DFT results

## TlInS [Cmcm]
HISS results
density of states N(E) averaged over approximately E$_{F}$ ± 0.2 eV: 0.113 states/eV per atom

## beta-CuAlO$_{2}$
B1WC results
calculated direct band gap: 2.006 eV

## MgZn$_{4}$Se$_{2}$Te$_{3}$ [I$\bar{4}$m2], +1.2% uniaxial deformation along [001]
r2SCAN results
volume per atom: 27 Å^3/atom

## Ru$_{2}$Cu [R32]
r²SCAN+D3(BJ)+SOC results
volume per atom: 13 Å^3/atom